Computed values

Calculations on a Ga-on-B substitution in a sheet of AgBSe<sub>2</sub> (1-in-8 replacement) with HISS (remark: doubtful) yield an ionization energy of 6.45 eV. With DFT (PBEsol), we obtain for the CdPbSTe(11-20) surface in R3m (4.2 Å thick) an ionization energy of 5.11 eV. With DFT-LDA, we obtain for the SnAlO<sub>3</sub>(10-10) surface in P-31m (8.6 Å thick) an ionization energy of 7.34 eV. Calculations on the (11-20) surface of SrIrGaO6 in P312 (10.3 Å film) with r2SCAN meta-GGA yield an ionization energy of 6.05 eV.